Computed values

Within DFT (r2SCAN), AlY3N4 (space group Pca21, #29) is found to have a net magnetic moment μ of 0.00 μ_B/atom.
Within r2SCAN+rVV10, Ir2ZnS5 (space group C2/m, #12) is found to have a net magnetic moment μ of 0.00 μ_B/atom.
Within hybrid DFT (HSE06), HgSrSb2O7 (space group Imma, #74) is found to have a computed lowest direct bandgap of 2.31 eV, a theoretical density of 7.43 g/cm3 and an energy relative to the most stable decomposition products of 26 meV per atom.
Within r2SCAN+rVV10, scandium selenite (space group R3m, #160) is found to have a theoretical density of 3.62 g/cm3, an energy relative to the most stable decomposition products of 121 meV per atom and a cohesive energy of 4.87 eV per atom.